First-principles data

PBE run on LaCuZnP2 (P3m1, trigonal) finished: magnetic moment per atom = 0.00 μ_B/atom
r2SCAN+rVV10 run on NbF4 (C2/m, monoclinic) finished: magnetic moment per atom = 0.00 μ_B/atom
HSE06 run on B2O2NH (Cc) finished: magnetic moment per atom = 0.00 μ_B/atom
r2SCAN run on Hf2TcCu (Fm-3m, cubic) finished: magnetic moment per atom = 0.00 μ_B/atom
HSEsol run on CsPbBr3 (P6_3/mmc, hexagonal) finished: magnetic moment per atom = 0.00 μ_B/atom
r2SCAN+rVV10 run on KAgCu2Te2 (C2/m, monoclinic) finished: magnetic moment per atom = 0.00 μ_B/atom
r2SCAN+rVV10 run on RbCuO2 (Cmcm, orthorhombic) finished: magnetic moment per atom = 0.00 μ_B/atom
HSE06 run on NaLi2PS4 (P-42m) finished: magnetic moment per atom = 0.00 μ_B/atom
r2SCAN run on Mg2MnN2 (C2/m, monoclinic) finished: magnetic moment per atom = 0.00 μ_B/atom
HSE06 run on NaSe (P-62m, hexagonal) finished: magnetic moment per atom = 0.00 μ_B/atom
r2SCAN run on Ta5Ga3C (P63/mcm) finished: magnetic moment per atom = 0.00 μ_B/atom
r2SCAN run on Ba4AgCu2InO8 (I4/mmm, tetragonal) finished: magnetic moment per atom = 0.00 μ_B/atom
r2SCAN run on Rb2BaHfGe2O8 (P-3m1, trigonal) finished: magnetic moment per atom = 0.00 μ_B/atom
PBE run on GeSi2O6 (I2_12_12_1, orthorhombic) finished: magnetic moment per atom = 0.00 μ_B/atom
r2SCAN run on BaGaRuO5 (C2/c, monoclinic) finished: magnetic moment per atom = 0.00 μ_B/atom
PBE run on HoAsS (Pnma) (remark: 4f moments left out) finished: magnetic moment per atom = 0.00 μ_B/atom